Simulation summary

| Crystal | Space group | System | Theory | Result |
|---|---|---|---|---|
| NaLiZrF6 | P312 | - | HSE06+BSE | binding energy of the lowest direct exciton 3.535 eV; energy of the lowest bright exciton 6.292 eV; refractive index at 589 nm with excitons 1.561 |
| Fr₂AgGaF₆ | Fm3̄m, cubic | biaxially strained by -1.5% in the (111) plane | HSE06+BSE | binding energy of the lowest direct exciton 2.148 eV; refractive index at 589 nm with excitons 1.623 |
| PbCaF$_4$ (lead calcium fluoride) | I4$_1$/amd | - | HSE06+BSE | binding energy of the lowest direct exciton 1.223 eV; energy of the lowest bright exciton 5.123 eV; refractive index at 589 nm with excitons 1.813 |
| lithium peroxide | P4$_2$/mnm | +0.8% uniaxial strain along [100] | HSE06+BSE | binding energy of the lowest direct exciton 3.846 eV; energy of the lowest bright exciton 4.940 eV |
| RbKAlF$_5$ (rubidium potassium aluminum fluoride) | Pmmm | - | HSE06+BSE | binding energy of the lowest direct exciton 1.753 eV; energy of the lowest bright exciton 7.112 eV; refractive index at 589 nm with excitons 1.427 |
| Ca$_2$BaC$_3$N$_6$ | C2/m | - | HSE06+BSE | binding energy of the lowest direct exciton 0.903 eV; energy of the lowest bright exciton 4.328 eV; refractive index at 589 nm with excitons 1.953 |
| SrHfF$_6$ (strontium hafnium fluoride) | Fm-3m | on the lattice of CaHfF6 | HSE06+BSE | binding energy of the lowest direct exciton 3.202 eV; energy of the lowest bright exciton 6.957 eV; refractive index at 589 nm with excitons 1.464 |
| CsAgSnCl$_6$ (cesium silver tin chloride) | P312 | - | G0W0+BSE | binding energy of the lowest direct exciton 1.540 eV; refractive index at 589 nm with excitons 1.663 |
| AcKSe$_2$ (actinium potassium selenide) | R-3m | on the lattice of AcTlSe2 | HSE06+BSE | binding energy of the lowest direct exciton 0.480 eV; energy of the lowest bright exciton 3.083 eV; refractive index at 589 nm with excitons 2.505 |
| BaSb2O6 | C2/m | - | G0W0+BSE | binding energy of the lowest direct exciton 0.747 eV; energy of the lowest bright exciton 3.466 eV; refractive index at 589 nm with excitons 1.932 |
| lithium hexafluorogermanate | P-31m | - | HSE06+BSE | binding energy of the lowest direct exciton 2.783 eV; energy of the lowest bright exciton 6.524 eV; refractive index at 589 nm with excitons 1.514 |
| lithium hexafluoroarsenate | Fm-3m | - | HSE06+BSE | binding energy of the lowest direct exciton 3.780 eV; energy of the lowest bright exciton 5.578 eV; refractive index at 589 nm with excitons 1.428 |